With r²SCAN+rVV10, we obtain for the reaction [C4H9O3P]H* + HfCl4 → [C4H9O3P]HfCl3* + HCl at a full inhibitor layer of butylphosphonic acid (bound by BuPO3H2 + OH* → PC4H10O3* + H2O; 1.4 per nm²), less one molecule per cell, on amorphous WO₃, OH coverage 4.1 nm⁻² (native WOx model) (1.46 nm² cell) (remark: one patch of a glass that a learned potential made) a reacting H-Cl distance at the transition state of 1.45 Å, a reacting Hf-O distance at the transition state of 2.21 Å, a reacting O-H distance at the transition state of 1.34 Å and a reacting Hf-Cl distance at the transition state of 2.69 Å.
With r²SCAN+rVV10, we obtain for the reaction O-H* + MoO2Cl2 → O-MoO2Cl* + HCl at a full inhibitor layer of aniline (bound by aniline + OH* → C6H6N* + H2O; 3.6 per nm²), less one molecule per cell, on wurtzite CoO(0001) with 5.7 bridging OH per nm² (a model of native cobalt oxide) (1.40 nm² cell) (remark: the reference layer relaxed to a lower form) a reacting H-Cl distance at the transition state of 1.68 Å, a reacting Mo-O distance at the transition state of 1.89 Å, a reacting O-H distance at the transition state of 1.10 Å and a reacting Mo-Cl distance at the transition state of 3.35 Å.
Calculations on the reaction O-H* + MoO2Cl2 → O-MoO2Cl* + HCl at a full inhibitor layer of bis(dimethylamino)dimethylsilane (bound by SiMe2(NMe2)2 + H* → SiC4H12N* + C2H7N; 2.0 per nm²), less one molecule per cell, on Mo native oxide, modeled as a-MoO₃ with 4.1 OH/nm² (1.46 nm² cell) with r²SCAN+rVV10 (remark: one patch of a glass that a learned potential made) yield a reacting H-Cl distance at the transition state of 1.44 Å, a reacting Mo-O distance at the transition state of 1.93 Å, a reacting O-H distance at the transition state of 1.34 Å and a reacting Mo-Cl distance at the transition state of 2.84 Å.
With r²SCAN+rVV10, we obtain for the reaction O-H* + ZrCl4 → O-ZrCl3* + HCl at a full inhibitor layer of butanethiol (bound by BuSH + OH* → C4H9S* + H2O; 3.3 per nm²), less one molecule per cell, on amorphous HfO₂ surface with an OH density of 6.7 nm⁻² (1.19 nm² cell) (remark: an unconfirmed saddle; one patch of a glass that a learned potential made) a reacting H-Cl distance at the transition state of 1.46 Å, a reacting Zr-O distance at the transition state of 1.94 Å, a reacting O-H distance at the transition state of 1.32 Å and a reacting Zr-Cl distance at the transition state of 3.24 Å.
Calculations on the reaction O-H* + MoO2Cl2 → O-MoO2Cl* + HCl at a full inhibitor layer of (dimethylamino)dimethyl(octyl)silane (bound by SiMe2(nOct)(NMe2) + H* → SiC10H23* + C2H7N; 2.8 per nm²) on amorphous SiO₂ surface with an OH density of 4.1 nm⁻² (1.45 nm² cell) with r²SCAN+rVV10 (remark: an unconfirmed saddle; one patch of a glass that a learned potential made; the slab has a lower form) yield a reacting H-Cl distance at the transition state of 1.48 Å, a reacting Mo-O distance at the transition state of 2.02 Å, a reacting O-H distance at the transition state of 1.33 Å and a reacting Mo-Cl distance at the transition state of 2.72 Å.